Calculated properties

Q: What does GGA-PBEsol give for Ti2TaSi3C6 (P3m1)?
A: The energy of formation is -0.11 eV per atom.

Task: estimate the GGA-PBEsol result for InAlO3 (Cm).
Answer: energy of formation -2.25 eV per atom

Task: estimate the rSCAN result for a sheet of BiTeCl (bismuth tellurochloride) (remark: doubtful: it includes the strain energy of another functional's geometry).
Answer: energy of formation -0.50 eV per atom

Q: What does MACE-MPA-0 (machine-learned potential) give for Al4NiPt3 (R3)?
A: The energy of formation is -0.95 eV per atom.

Q: What does GGA-PBE give for Sr4MgHf3O10 (I-4m2) (remark: doubtful: it includes the strain energy of another functional's geometry)?
A: The energy of formation is -2.93 eV per atom.

Task: estimate the GGA-PBE result for KBiO3 (potassium bismuthate) (R-3c).
Answer: energy of formation -1.07 eV per atom

Q: What does r²SCAN give for fluorite silica (remark: doubtful: it includes the strain energy of another functional's geometry)?
A: The energy of formation is -1.61 eV per atom.
Experiment gives SiO2 (low quartz (α-quartz), P3121) a formation enthalpy of -910.9 kJ/mol (298 K).

Task: estimate the GGA-PBE result for NiCo2Ir (P3m1).
Answer: energy of formation 0.06 eV per atom

Q: What does MACE-MPA-0+D3(BJ) (machine-learned potential) give for Ga2TeSe (P3m1)?
A: The energy of formation is -0.45 eV per atom.

Task: estimate the GGA-PBE result for Na2H2NCl (Pm).
Answer: energy of formation -0.52 eV per atom

Task: estimate the GGA-PBE result for WHf2 (Cmmm) (remark: doubtful: it includes the strain energy of another functional's geometry).
Answer: energy of formation 0.20 eV per atom

Q: What does PET-OMat-S (machine-learned potential) give for Sn2Pb2Se3Te (Pmmm)?
A: The energy of formation is -0.45 eV per atom.

Q: What does r²SCAN give for WNbO5 (Pmmm) (remark: doubtful: it includes the strain energy of another functional's geometry)?
A: The energy of formation is -2.44 eV per atom.

Q: What does MACE-MPA-0 (machine-learned potential) give for La2YTaO7 (Cmmm)?
A: The energy of formation is -3.49 eV per atom.

Q: What does PET-OMat-S (machine-learned potential) give for Ag5PdSn2 (Pm)?
A: The energy of formation is -0.11 eV per atom.

Task: estimate the GGA-PBEsol result for Fe3Co (Pm-3m) (remark: doubtful).
Answer: energy of formation 0.08 eV per atom